{"formula": "ordered RuGe0.5Si0.5", "sg": "P21", "xc": "PBE", "average Ru-site bond length (13 nearest neighbors) [Å]": 2.756}